Computed values

Compound; Space group; System; Method; Electron work function [eV]
tetragonal Hf2Co; I4/mcm; (101)-oriented surface; r²SCAN; 3.86
orthorhombic CrZn5; Cmmm; (151)-oriented surface; r²SCAN; 4.33
orthorhombic SrPtIn; Pnma; (112)-oriented surface; r²SCAN; 3.25
hexagonal Sb2Te; -; (01-13)-oriented surface; r2SCAN+rVV10; 4.36